Simulation summary

r2SCAN+rVV10 run on R3m InSe(0001) on top of Fd-3m C(110) finished: smallest cross-interface atomic separation = 3.16 Å
r2SCAN+rVV10 run on R-3m Bi4Se3(0001) on top of P21/c Mg3P2O8(011) finished: smallest cross-interface atomic separation = 2.87 Å, interfacial dipole = -0.363 eV
r2SCAN+rVV10 run on Fm-3m Ag(111) on top of C2/c CaAl4O7(11-1) finished: smallest cross-interface atomic separation = 2.29 Å
r2SCAN+rVV10 run on Pm-3m ScRh3(100) on P63/mmc CuScO2(11-20) finished: smallest cross-interface atomic separation = 2.09 Å, interfacial dipole = 1.49 eV
r2SCAN+rVV10 run on Pnnm PtGe2(110) on Fm-3m LaP(100) finished: smallest cross-interface atomic separation = 2.37 Å, interfacial dipole = 0.879 eV
r2SCAN+rVV10 run on F-43m NiMnSb(110) on Imma Zn2SnO4(010) [spinel (110)] finished: smallest cross-interface atomic separation = 1.93 Å, interfacial dipole = 0.0874 eV
r2SCAN+rVV10 run on Fd-3m YPt2(110) on top of R-3m CaCN2(01-12) finished: smallest cross-interface atomic separation = 2.18 Å, interfacial dipole = 1.77 eV
r2SCAN+rVV10 run on I4/mcm CoSn2(110) on top of F-43m BN(110) finished: smallest cross-interface atomic separation = 2.30 Å, interfacial dipole = -0.0229 eV
r2SCAN+rVV10 run on I-42d MgSiAs2(001) on top of Fd-3m Si(100), fit 3 finished: smallest cross-interface atomic separation = 2.39 Å
r2SCAN+rVV10 run on Pbcn W2C(111) on top of P4/nmm Ba2OTe(001) finished: smallest cross-interface atomic separation = 2.79 Å, interfacial dipole = 2.08 eV
r2SCAN+rVV10 run on Fm-3m Ag(110) on top of F-43m TiCoSb(110), fit 3 finished: smallest cross-interface atomic separation = 2.58 Å, interfacial dipole = -0.00123 eV
r2SCAN+rVV10 run on P63/mmc Zr(0001) on top of R-3m Sb2Te3(0001) finished: smallest cross-interface atomic separation = 2.83 Å, interfacial dipole = 0.0738 eV
r2SCAN+rVV10 run on P63/mmc Co(0001) on Fm-3m ZrO2(111) finished: smallest cross-interface atomic separation = 2.03 Å, interfacial dipole = 0.952 eV
r2SCAN+rVV10 run on Fm-3m ScSb(100) on top of P-3m1 BaMg2P2(10-11) finished: smallest cross-interface atomic separation = 2.79 Å, interfacial dipole = 1.57 eV
r2SCAN+rVV10 run on P63/mmc Nb2GaC(0001) on top of F-43m InSb(111)B, fit 3 finished: smallest cross-interface atomic separation = 2.85 Å, interfacial dipole = -0.0998 eV
r2SCAN+rVV10 run on I4/mcm CuAl2(101) on top of I-42d AgInSe2(101) finished: smallest cross-interface atomic separation = 2.39 Å, interfacial dipole = -0.114 eV